Compound & Space group & System & Method & Ionisation energy [eV] \\
\hline
orthorhombic LaCuO₃(010) surface & Pbcm & 6.3 Å film & DFT (r2SCAN) & 4.9 \\
monoclinic Si₂CGe(010) surface & Cm & 10.0 Å film & vdW-DF3-opt2 & 4.9 \\
RbBS2 & - & (11-20) film, about 8 Å thick, with K for the outermost Rb & sX-LDA & 4.8 \\
rhombohedral ZnAlPS(11-20) surface & R3m & 17.2 Å film & HISS & 6.6 \\